Formula & Space group & Method & Remark & Maximum zone-center phonon frequency (no LO-TO splitting) [cm-1] \\
\hline
CuZn2InSe4 & I-42m & r2SCAN meta-GGA & without LO-TO splitting & 220 \\